First-principles data

Q: What does r2SCAN+rVV10 give for the V3Ge(111)/MoSe2(0001) interface (remark: this method failed a lab check: work of separation)?
A: The ideal work of separation (W_sep) is 1.33 J m⁻².